{"compound": "uncovered (111) face of CoSi2 with a terminal silicon–cobalt–silicon trilayer", "system": "C atom (bonded to O and Co, and to Co of the surface) of intact adsorbed CoCp(CO)2, coverage = 0.91/nm2", "method": "PBEsol ΔSCF on r²SCAN+rVV10 geometries", "remark": "its lab check passed, but had no case like this; partly dissociated, with a bond stretched by over 18%", "E_B(C 1s) (E_F = 0, calibrated to one experimental line) [eV]": 285.88}